Within r²SCAN, an extra Rh atom in amorphous SiO2 (charge +3, mean over cells' lowest sites) (remark: a learned potential made the glass) is found to have a Bader charge of Rh of 1.41 e and a net spin moment of 1 μB.

one Rh atom on free-standing graphene with a divacancy whose 4 rim atoms are replaced by O (where it lands) was studied in r²SCAN+rVV10, where its Bader charge of Rh equals 0.18 e and its shortest Rh-C distance equals 1.99 Å.

Within r²SCAN, Rh substituting for Ta at the unstable stacking fault for 1/2[1-11] slip on (110) in cubic tantalum (Ta) in Im-3m, No. 229 is found to have a Bader charge of Rh (on the site nearest the fault plane) of -1.50 e, a distance from Rh to its nearest atom (on the site nearest the fault plane) of 2.72 Å, a Bader charge of Rh (far from the fault) of -1.48 e, a distance from Rh to its nearest atom (far from the fault) of 2.827 Å and a relaxation volume (far from the fault) of -5.4 Å³.

Within r²SCAN on r²SCAN+rVV10 geometries, a surface Rh atom (bonded to 9 Rh, and to O of the adsorbate; 0.1 Å above the adsorbate-free surface's top heavy atom; one of 3 alike) beside intact adsorbed O2 on pristine Rh(111) (adsorption density 1.01 nm⁻²) is found to have a Bader charge of Rh (ground state) of 0.15 e, a Bader charge of Rh (with the core hole, counting its charge) of 0.02 e and a range of the initial-state Rh 3d5/2 shifts over the like atoms (highest less lowest) of 0.18 eV.

Within r²SCAN, substitutional Rh on the Ta site in amorphous Ni<sub>50</sub>Ta<sub>50</sub> (unweighted average over sites) (remark: a learned potential made the glass) is found to have a Bader charge of Rh of -1.06 e, a Bader volume of Rh of 17.8 Å³, a magnetic moment of Rh of 0.0 μB and a distance from Rh to its nearest atom of 2.50 Å.

Within r²SCAN+rVV10, Rh single atom on free-standing 1H-phase MoS<sub>2</sub> monolayer with one Re dopant occupying one Mo site (adsorbed state, relaxed) is found to have a Bader charge of Rh of 0.20 e, a Hirshfeld moment of Rh of 0.00 μB, a net spin moment of 0 μB, a shortest Rh-S distance of 2.20 Å and a shortest Rh-Re distance of 2.66 Å.

Within r²SCAN+rVV10, Rh single atom + V_S(top) + V_S(bottom), nearest pair, in free-standing 1T-PtS<sub>2</sub> monolayer (adsorbed state, relaxed) is found to have a Bader charge of Rh of 0.25 e, a Hirshfeld moment of Rh of 0.90 μB, a net spin moment of 1 μB and a shortest Rh-Pt distance of 2.49 Å.

Within r²SCAN, Rh on Ir's site in amorphous Ir45Ta55 (mean over sites) (remark: a learned potential made the glass) is found to have a Bader charge of Rh of -0.86 e, a Bader volume of Rh of 16.9 Å³, a magnetic moment of Rh of 0.0 μB and a distance from Rh to its nearest atom of 2.62 Å.